First-principles data

SOGGA11 run on Ti2Sn (space group P6_3/mmc, no. 194), Y substituting for Sn (Y_Sn), 1 in every 12 substituted (remark: doubtful: it includes the strain energy of another functional's geometry) finished: ΔE_sub = 2.80 eV
SevenNet-0+D3(BJ) (machine-learned potential) run on LiMgInO3(0 1 0) slab (space group Imm2, no. 44), t_film = 8.6 Å finished: surface energy per unit area = 1.15 J/m²
HSE12s run on Ag2AlBO4 (space group I-4, no. 82) finished: calculated band gap Eg = 2.82 eV
r2SCAN run on CoPt2Cu (space group I4/mmm), (100) surface, 3.8 Å film finished: work function φ = 5.21 eV
HSE06 run on ordered TlBr0.8I0.2(1 1 0) slab (space group C2/m, no. 12), t_film = 8.9 Å finished: VBM depth below vacuum = 5.97 eV
r2SCAN run on La2Co3CuAs4 (space group P-4m2) finished: E_f = -0.78 eV per atom
optPBE-vdW run on AgSbS2(1 0 0) slab (space group Pnma, no. 62), t_film = 15.4 Å finished: E_vac − E_CBM = 4.83 eV
r2SCAN run on K2Cd2STeSe (space group Cm, no. 8) finished: ρ = 4.050 g/cm³, average nearest-neighbor distance = 2.761 Å, unit-cell edge length a = 14.57 Å, lattice parameter b = 4.455 Å, lattice constant c = 8.096 Å, β (conventional cell) = 122.3 °
mBEEF run on ordered Mg0.2Cd0.8S (space group I-4m2, no. 119) finished: direction-averaged hole mass mh (harmonic mean) = 0.529 m_0
vdW-DF-cx run on Ta3Mo (space group Pmma, no. 51) (remark: doubtful: it includes the strain energy of another functional's geometry) finished: E_f = -0.10 eV per atom
r2SCAN run on B2 IrAl (space group Pm-3m, no. 221), Mn substituting for Ir (Mn_Ir), 1 in every 16 substituted finished: mean density of states in a window of roughly ±0.4 eV centred on EF = 0.124 states/eV per atom
r2SCAN run on rock-salt PbTe (space group Fm-3m), Lu substituting for Pb, 1 in 16 finished: unit-cell edge length a = 6.520 Å, average distance from the dopant site to its 6 nearest neighbors = 3.099 Å, lattice volume change on a per-atom basis = -0.726 %